Calculated properties

Task: estimate the rev-vdW-DF2 result for Hf3P2 [Pnma] (remark: not checked against measurements).
Answer: formation free energy at 200 °C with harmonic phonons, referenced to solid Hf and black phosphorus -1.152 eV per atom, formation free energy at 300 °C with harmonic phonons, referenced to solid Hf and black phosphorus -1.147 eV per atom and formation free energy at 400 °C with harmonic phonons, referenced to solid Hf and black phosphorus -1.142 eV per atom

Q: What does optB88-vdW on rev-vdW-DF2 geometries give for an ordered monolayer of the thiol C8H18S (R-SH → RS* + ½ H2, R = octyl) on bare (100) surface of TiN (remark: this kind of calculation missed its lab check)?
A: The SAM packing density with the lowest energy per adsorbate (3.2 vs 3.74 vs 4.48) is 4.48 molecules/nm².

Q: What does r²SCAN+rVV10//rev-vdW-DF2 give for the reaction Ti(CH3CH(CH3)O)* → Ti* + CH3CH(CH3)O* on Al-terminated γ-TiAl(110) (remark: this method puts whole depositions too far uphill; the energy of spin polarization is rev-vdW-DF2's; the slab's lower magnetic state isn't used)?
A: The surface reaction energy ΔE, each adsorbate in its own cell is 0.74 eV.

Task: estimate the RPBE//rev-vdW-DF2 result for the reaction Mo(CO)6* → Mo(CO)5* + CO* on Mo(110) precovered with 11.4 H per nm² (1.75 nm² cell) (remark: the top lies below the separated reactants or products).
Answer: energy barrier for the surface reaction from the adsorbed initial state -0.04 eV, transition-state energy referenced to the vapor-phase reactant -1.05 eV and ΔΔE_TS (covered − clean, each vs. gas phase) 1.08 eV

Task: estimate the r²SCAN on HSE06 geometries result for Zr(Al) in α-Al2O3 (spin-1/2 center with charge 0 and roughly C1 symmetry).
Answer: combined contribution of all aluminum atoms to the net spin magnetisation 0.03 electrons, combined contribution of all oxygen atoms to the net spin magnetisation 0.27 electrons and combined contribution of all zirconium atoms to the net spin magnetisation 0.70 electrons

Q: What does r²SCAN+rVV10 give for HF on AlN(10-10) with each top-layer Al capped by one F and each top-layer N by one H (undissociated, 1.08 molecules/nm²) (remark: not checked against measurements)?
A: The adsorption energy (negative if bound) is -0.56 eV.

Task: estimate the HSE06 (relaxed in HSE06) result for F_O in amorphous In-Ga-Zn-O (In:Ga:Zn = 3:1:2) (O site coordinated by one Ga (1.88 Å), one Zn (2.01 Å) and two In (2.10, 2.16 Å) in the pristine host, Fermi level at CBM, relative to ½F2 and ½O2) (remark: a learned potential made the glass; not checked against measurements; one site in one model; may include the glass's own relaxation).
Answer: energy required to form the defect in charge state +1 -0.77 eV

Q: What does DFT-PBEsol give for randomly distributed substitutional Mo on Si sites in Mo3Si [Pm-3n] (c = 12.0/100 per lattice site, or 48% relative to Si sites only)?
A: The typical Si–Si NN distance is 4.23 angstrom, the typical distance d(Si–Mo) to the closest Mo atom is 2.71 angstrom and the typical Mo–Mo NN distance is 2.45 angstrom.

Q: What does DFT-HSE06 give for fluorite-type Al2Pt [Fm-3m] (r2SCAN-relaxed structure)?
A: The mean Fermi velocity vF is 12.4 ×10⁵ m/s.

Q: What does ωB97X-D3(BJ) give for the gas-phase reaction HF + Si(OH)3(Si(OH)3) → SiH(OH)3 + SiF(OH)3 (second reactant: a molecular model of an oxygen vacancy, which is an Si-Si bond; surface modeled: silica)?
A: The first reactant's reacting H–F bond length is 0.93 angstrom, the Mayer bond order (MBO) of the reactive H–F bond in the first reactant is 0.97, the Si–Si distance of the second reactant's reacting bond is 2.32 angstrom, the Mayer bond order (MBO) of the second reactant's reacting Si–Si bond is 0.88 and the reaction-site Si charge in the second reactant from Hirshfeld population analysis is 0.42 e.

Q: What does B2GP-PLYP-D3(BJ)//ωB97X-D3(BJ) give for the gas-phase dissociative electron attachment e⁻ + V(O)Me → VMe + O⁻ (remark: not checked against measurements)?
A: The thermodynamic threshold (T = 0 K) is 5.22 eV.

Task: estimate the PBE0-D3(BJ)//ωB97X-D3(BJ) result for the gas-phase DEA process e⁻ + Si(SiCl3) → Si + SiCl3⁻ (remark: not checked against measurements).
Answer: thermodynamic threshold (T = 0 K) 0.01 eV

Q: What does HSE06 on r²SCAN geometries give for an O atom (neighbours In at 2.05 Å (which has 5 O), In at 2.07 Å (5 O), In at 2.14 Å (4 O); 2.44 Å from the defect) at an O vacancy (charge 0; the missing O was bonded to 4 In; nearest metals In at 1.6 Å, In at 2.0 Å, In at 2.2 Å, In at 2.6 Å and Ga at 3.7 Å) in amorphous 4:1:1 indium-gallium-zinc oxide (remark: such values missed their lab check; a learned potential made the glass; it may ionize in a larger cell)?
A: The ¹⁷O C_Q is 5.14 MHz and the electric-field-gradient (EFG) asymmetry η is 0.39.

Q: What does transition-state theory on rev-vdW-DF2//r²SCAN+rVV10 give for the reaction N-H* + Mo(NtBu)2(NMe2)2 → N-Mo(NtBu)2(NMe2)* + HNMe2 (Mo(NtBu)2(NMe2)2 = bis(tert-butylimido)bis(dimethylamido)molybdenum) at a full inhibitor layer of acetylacetone (enol) (bound by Hacac + NH2* → C5H7O2* + NH3; 3.4 per nm²), less one molecule per cell, on amorphous Si3N4 with 4.3 NH2 and 4.3 NH per nm² (1.16 nm² cell, gas at 10 Pa) (remark: not checked against measurements; from a constrained structure, not a true saddle; its edge-sharing tetrahedra may be unusually reactive; one patch of a glass that a learned potential made; the slab has a lower form; with estimated vibrations)?
A: The lg(k_rev/s⁻¹), T = 250 °C is 10.0 and the log10 of the reactive uptake coefficient at 250 °C is -35.0.

Task: estimate the PBEsol on r²SCAN+rVV10 geometries result for a vacuum-separated HfO2 (100) slab containing 6 cation layers and constructed from the monoclinic structure (space group P21/c) (NH groups replacing surface oxygen one for one, 2 per 27 Å² on each face) (remark: not checked against measurements; sensitive to the arrangement of H).
Answer: absolute electrostatic potential energy difference between the vacuum regions on either side of the slab 0.00 eV

Q: What does ωB97M-V//ωB97X-D3(BJ) give for the gas-phase electron-impact dissociative ionization AlCl3(AsH3) + e⁻ → Cl⁺ + AlCl2(AsH3) + 2e⁻ (remark: not checked against measurements)?
A: The thermodynamic threshold (T = 0 K) is 18.24 eV.

Q: What does r²SCAN + dilute-defect thermodynamics give for Vac(Si) in Pt2Si [I4/mmm] (remark: this method missed its lab check on diffusion in compounds)?
A: The E_f^eff (300 °C, stoichiometric) is 1.16 eV, the apparent defect formation energy at 300 °C, 0.2 at.% excess Pt is 0.00 eV and the apparent defect formation energy at 300 °C, 0.2 at.% excess Si is 3.10 eV.

Task: estimate the ωB97M-V//ωB97X-D3(BJ) result for gaseous Co(CO)2(NO)(PH3) (name: dicarbonyl(nitrosyl)(phosphine)cobalt) (remark: not checked against measurements; the double hybrid and the other functionals disagree; spin-contaminated).
Answer: vertical electron affinity 0.24 eV

Task: estimate the HSE06 (partly with r²SCAN force constants) + T-matrix and Boltzmann transport result for a vacancy on O's site in beta-Ga2O3 [C2/m] (threefold (two octahedral Ga neighbors) O site, neutral, averaged over directions) (remark: the same calculation in r2SCAN missed its lab check; a lower structure may have been missed; this charge state may not be the stable one).
Answer: κ_lat(300 K) at a defect concentration of 1×10¹⁷ cm⁻³ 16.2 W/mK, lattice thermal conductivity κL (300 K, 1e18 defects/cm³) 16.2 W/mK, κ_lat(300 K) at a defect concentration of 1×10¹⁹ cm⁻³ 15.7 W/mK, phononic thermal conductivity at room temperature with 1 × 10²⁰ defects per cubic centimeter 13.5 W/mK and phononic thermal conductivity at room temperature with 1 × 10²¹ defects per cubic centimetre 7.97 W/mK

Q: What does harmonic transition-state theory on r²SCAN+rVV10//rev-vdW-DF2 give for the reaction OH* → H* + O* on Ru/Si-terminated CsCl-type RuSi(110) (remark: the same calculation in rev-vdW-DF2 missed its lab check on barriers)?
A: The log₁₀ of the forward rate constant kf (s⁻¹) at 200 °C is 1.7, the log₁₀ of the forward rate constant kf (s⁻¹) at 300 °C is 3.5, the log₁₀ of the forward rate constant kf (s⁻¹) at 400 °C is 4.9 and the 300 °C reverse rate constant per site at unit coverages, log10(k/s⁻¹) is 1.7.

Task: estimate the DFT-r2SCAN result for interstitial N (N(i)) diffusion in Ni3Si [Pm-3m] (at the top of the highest barrier on the 3D diffusion pathway, 1 Si and 3 Ni neighboring N).
Answer: Bader charge on N -1.44 e and nitrogen atomic volume V from Bader partitioning 8.6 Å3

Task: estimate the DFT-PBEsol result for anatase TiO2 with 1 La for Ti and 1 Ta for Ti in 16 formula units (lowest arrangement found, stress-free, space group C2, the ideal anatase cell's axes a ≤ b) (remark: not checked against measurements; includes local shifts around the defects).
Answer: average Ti polar off-centering along a 0.014 angstrom, b component of the average Ti polar displacement 0.014 angstrom and average polar displacement of Ti along c 0.000 angstrom

Q: What does RPBE give for the Σ19 (331)[1-10] symmetric tilt grain boundary in bcc W (remark: the same calculation in r2SCAN missed its lab check)?
A: The γGB is 2.492 J/m^2.

Task: estimate the rev-vdW-DF2 result for an ordered monolayer of the thiol C11H24OS (R-SH → RS* + ½ H2, R = 11-hydroxyundecyl) on clean Co(0001) single-crystal surface (coverage 4.76 molecules nm⁻², 1 per surface cell).
Answer: n(gauche) for the tail bonds 0 per cell, ⟨N_bonds⟩ (molecule–surface) 3 per molecule and average length of the bonds between the molecule's sulfur and surface cobalt 2.25 angstrom

Task: estimate the B2GP-PLYP-D3(BJ)//ωB97X-D3(BJ) result for the gas-phase ion-pair formation e⁻ + GaH2(OMe) → GaH(OMe)⁺ + H⁻ + e⁻ (remark: not checked against measurements).
Answer: thermodynamic threshold (T = 0 K) 9.80 eV

Task: estimate the ωB97M-V/SMD//B3LYP-D4 result for HF attack with Si–N bond breaking at the SiF2-NH site of a SiF2NH(SiH2NH)2 ring cluster representing silicon nitride in aqueous medium (1 M etchant, 3 more waters treated explicitly, associative channel) (remark: this method missed its lab check).
Answer: free energy of the pre-reaction complex with respect to the isolated reactants at 25 °C 32.0 kJ/mol, G_rel of the Si–F bond-forming, H-transfer transition state TS1 (25 °C, zero at separated reactants) 49.2 kJ/mol, relative free energy ΔG of the adduct IM1 at 25 °C (separated reactants taken as zero) 11.8 kJ/mol, ΔG‡ of TS2 (2 H transfers) measured from the separated reactants at 25 °C 33.3 kJ/mol, G_rel of intermediate 2 (adduct, 25 °C, reference: reactants at infinite separation) -14.0 kJ/mol and relative Gibbs energy of the third transition state (Si-O bond formation, 25 °C, separated reactants = 0) 7.2 kJ/mol

Q: What does RPBE//rev-vdW-DF2 give for the reaction CH3NC(CH3)NCH2* → CH3CNCH3* + CH2N* on Al/Sc-terminated Al3Sc(111) (remark: not checked against measurements)?
A: The surface reaction energy ΔE, each adsorbate in its own cell is -0.06 eV.

Task: estimate the r²SCAN with HSE06 band edges result for Ru(Nb) in B-Nb2O5 (remark: less sure for a partly filled d or f shell; the host's gap is unsure).
Answer: (0/1+) CTL above the VBM 1.52 eV, (0/1+) CTL below the CBM 2.54 eV, (1-/0) CTL above the VBM 2.64 eV, (1-/0) CTL below the CBM 1.42 eV, (2-/1-) CTL above the VBM 3.08 eV and (2-/1-) CTL below the CBM 0.98 eV

Task: estimate the ωB97X-D3(BJ) result for gaseous B(CH2CH3)(CH3)2.
Answer: permanent dipole moment 0.04 D

Q: What does DFT-r2SCAN give for a substrate-free layer, 0.69 nm thick, parallel to the (111) plane of Al [Fm-3m] (thickness: 3 atomic layers, adsorbate: N (ordered, top side only), coverage: 7.3 atoms/nm²) (remark: not checked against measurements)?
A: The [E(slab + n N) − E(slab) − (n/2) E(N2)]/n without ZPE is -1.28 eV.

Task: estimate the DFT-r2SCAN result for O(i) in 4H-CSi (polytype 4H, defect charge 0, C position with 4-fold Si coordination at 1.88-1.90 Å) (remark: such values missed their lab check; the frozen core may make Si's shifts 10 to 20% too large).
Answer: Si 2p binding energy shift relative to defect-free bulk in the initial-state approximation (single atom 1.6 Å from the defect centre) 0.06 eV, Si 2p binding energy shift relative to defect-free bulk in the initial-state approximation (single atom 2.0 Å from the defect centre) 0.08 eV, initial-state EB(defective) − EB(pristine) for Si 2p, averaged over 2 atoms 2.7 Å from the defect center -0.24 eV, initial-state EB(defective) − EB(pristine) for Si 2p, averaged over 2 atoms 2.8 Å from the defect center 0.03 eV, Si 2p binding energy shift relative to defect-free bulk in the initial-state approximation (single atom 3.3 Å from the defect centre) 0.10 eV and Si 2p binding energy shift relative to defect-free bulk in the initial-state approximation (single atom 4.0 Å from the defect centre) -0.23 eV

Q: What does CCSD(T) with measured sublimation enthalpies give for the reaction Ru(dmpd)2(g) + 3 CH3CH2OH(g) → Ru(s) + 3 CH3CHO(g) + 7 C2H4(g) (dmpd: 2,4-dimethylpentadienyl)?
A: The ΔH_298K for the reaction is 4.52 eV.